Simulation summary

Al₃Rh₅ [Cmmm, No. 65], biaxially strained by +0.5% in the (001) plane
functional: r2SCAN
density of states within about 0.2 eV of the Fermi level: 0.535 states/eV per atom
energy relative to the unstrained cell: 0.693 meV/atom
mean in-plane stress, positive in tension: 1.753 GPa

Zn₂PdMg₄ [R3̄m, No. 166]
functional: PBEsol
density of states within about 0.2 eV of the Fermi level: 0.306 states/eV per atom

B1 indium monophosphide, biaxially strained by -0.5% in the (001) plane
functional: r2SCAN-L
density of states within about 0.2 eV of the Fermi level: 0.538 states/eV per atom
mean Fermi velocity: 6.524 10⁵ m/s
energy relative to the unstrained cell: 0.548 meV/atom
mean in-plane stress, positive in tension: -0.859 GPa

Co₃AlSc₂ [R3̄m, No. 166]
functional: LDA
density of states within about 0.2 eV of the Fermi level: 1.169 states/eV per atom

Ni₃PtFe [Cmcm, No. 63]
functional: PBEsol
density of states within about 0.2 eV of the Fermi level: 0.954 states/eV per atom
spin polarisation near the Fermi level: -56.42 %
largest spin moment on one atom: 2.881 μB

dinickel silicide [Fm3̄m, No. 225], fixed Pd₂Si cell
functional: HSE06
density of states within about 0.2 eV of the Fermi level: 0.599 states/eV per atom
largest spin moment on one atom: 0.000 μB

FeGe2 [I4/mcm], +3% uniaxial strain along [100]
functional: rVV10
remark: doubtful: the average over energy may be far from the value at the Fermi level itself, and can even change the other way
density of states within about 0.2 eV of the Fermi level: 0.485 states/eV per atom

TiHf₂Te₆ [C2/m, No. 12]
functional: rev-vdW-DF2
density of states within about 0.2 eV of the Fermi level: 0.358 states/eV per atom

ScPd5As [P4/mmm]
functional: HSE06
density of states within about 0.2 eV of the Fermi level: 0.187 states/eV per atom
shear modulus (Hill average): 59.02 GPa
Young's modulus (Hill average): 157.4 GPa
elastic constant C11: 216.3 GPa
elastic constant C12: 141.8 GPa
elastic constant C13: 117.4 GPa

AlRuSr₂S₆ [Fm3̄m, No. 225]
functional: LDA
density of states within about 0.2 eV of the Fermi level: 0.965 states/eV per atom

WV₃C₄ [P4/mmm, No. 123]
functional: mBEEF
density of states within about 0.2 eV of the Fermi level: 0.516 states/eV per atom

GaCu₂AuS₄ [I4̄2m, No. 121]
functional: MS2
density of states within about 0.2 eV of the Fermi level: 0.647 states/eV per atom

Zr2N2Te [P-3m1], -0.75% uniaxial strain along [11-20]
functional: r2SCAN-L
density of states within about 0.2 eV of the Fermi level: 0.116 states/eV per atom

Pb₃Ba [Pm3̄m, No. 221]
functional: SCAN
remark: doubtful
density of states within about 0.2 eV of the Fermi level: 0.371 states/eV per atom
mean Fermi velocity: 4.462 10⁵ m/s

SnHfSe₄ [C2/m, No. 12]
functional: r2SCAN+D3(BJ)
remark: doubtful
density of states within about 0.2 eV of the Fermi level: 0.176 states/eV per atom

Nb [Pm-3n]
functional: r2SCAN+SOC
density of states within about 0.2 eV of the Fermi level: 1.358 states/eV per atom